cubic perovskite SrNbO3 (Pm-3m, #221) by PBEsol+SOC (remark: doubtful) => D(E) averaged from about 0.2 eV below to about 0.2 eV above EF 0.248 states/eV per atom
HgGeO3 (R32) by PBE (remark: doubtful) => D(E) averaged from about 0.2 eV below to about 0.2 eV above EF 0.034 states/eV per atom
AgIn (P4/mmm) by PW91 => D(E) averaged from about 0.2 eV below to about 0.2 eV above EF 0.333 states/eV per atom, ⟨vF⟩ 11.72 10⁵ m/s
TaNbN2 (P-6m2), +3% biaxial strain in the (0001) plane by rev-vdW-DF2 => D(E) averaged from about 0.2 eV below to about 0.2 eV above EF 0.224 states/eV per atom, ⟨vF⟩ 4.878 10⁵ m/s